gaseous MoCl5(thf), name: pentachloro(tetrahydrofuran)molybdenum by ωB97X-D3(BJ) -> Hirshfeld partial charge on molybdenum 0.66 e, lowest net atomic charge on Cl from Hirshfeld population analysis -0.21 e, most positive Hirshfeld charge on a single Cl atom -0.13 e, Hirshfeld charge on the tetrahydrofuran ligand 0.22 e, spin population (Hirshfeld) of the molybdenum atom 0.78, lowest Hirshfeld spin population on a single Cl atom -0.01